Computed values

| formula | case | theory | d_max(Al-O) within the adsorbate [angstrom] | d_max(O-C) within the adsorbate [angstrom] | d_max(C-F) within the adsorbate [angstrom] |
|---|---|---|---|---|---|
| Al(CH3CH(CH2)CH3)(hfac) adsorbed on Al/Cu-terminated η2-CuAl(001) (axes b < c < a) | hfac: hexafluoroacetylacetonate | rev-vdW-DF2 | 1.91 | 1.46 | 1.38 |